Calculated properties

| Compound | Symmetry | System | Method | Remark | Result |
|---|---|---|---|---|---|
| Th₂NSbO(100) slab | I4̄m2, #119 | slab thickness = 6.0 Å | GGA-PBEsol | - | surface energy σ 1.4 J/m² |
| Si₃GeC₄ | Cm, #8 | - | HSEsol | - | theoretical bandgap energy 2.9 eV |
| Mg3Ni4P4 | C2/m | Co substituting for Ni, 1 in 12 | DFT-LDA | - | near-Fermi-level density of states (DOS, window half-width ≈ 0.4 eV) 0.437 states/eV per atom |
| Rh₂In₃(0001) slab | P3̄m1, #164 | slab thickness = 21.9 Å | TASK | - | near-Fermi-level density of states (DOS, window half-width ≈ 0.2 eV) 0.465 states/eV per atom |
| Co₂NiAl₃(101) slab | P4/mmm, #123 | slab thickness = 10.7 Å | r2SCAN+rVV10 | - | near-Fermi-level density of states (DOS, window half-width ≈ 0.2 eV) 0.686 states/eV per atom |
| HfZrCTe | P3̄m1, #164 | - | rev-vdW-DF2 | - | theoretical bandgap energy 0.0 eV |
| Sr2FeAlO6 | P4/mmm | neutral Al vacancy, 40-atom cell | GGA-PBEsol | - | mean outward displacement of first-shell atoms from the defect site 0.105 Å; greatest distance moved by any host atom 0.166 Å |
| Li₂CaAg₂P₂(101̄1) slab | R3̄m, #166 | slab thickness = 10.9 Å | AM05 | doubtful: it includes the strain energy of another functional's geometry | surface energy σ 1.1 J/m² |
| LaNi₂Al₃ | P6/mmm, #191 | - | HSE06 hybrid DFT | - | near-Fermi-level density of states (DOS, window half-width ≈ 0.4 eV) 0.485 states/eV per atom |
| La₂Ni₂Ag(101) slab | P4/mbm, #127 | slab thickness = 10.1 Å | r2SCAN meta-GGA | - | WF 2.7 eV |
| body-centered cubic gold | - | - | GGA-PBEsol | - | near-Fermi-level density of states (DOS, window half-width ≈ 0.2 eV) 0.279 states/eV per atom; average Fermi velocity 14.02 10⁵ m/s |
| α-PbO2-type germanium dioxide | - | Pd(Ge) center, site fraction 1/8 | PET-OMAD-S (machine-learned potential) | - | substitution energy E_sub 4.2 eV |
| In₂SnMoO₈ | Cmmm, #65 | neutral Sn(In) center, 24-atom host supercell | GGA-PBEsol | doubtful | total spin moment ms of the cell 0.398 Bohr magnetons; highest spin magnetic moment among all atomic sites 0.378 Bohr magnetons |
| Fe3Co | I4/mmm | neutral Fe vacancy (site 2 of 3), 32-atom cell | r2SCAN meta-GGA | - | mean outward displacement of first-shell atoms from the defect site -0.072 Å; greatest distance moved by any host atom 0.164 Å |
| Mn2CoZn | - | (110) film, about 8 Å thick, with Ge for the outermost Zn | HSE12s | doubtful | WF 4.3 eV |
| Y₄InSe₂S | I4/mmm, #139 | - | HSEsol | - | theoretical bandgap energy 0.0 eV |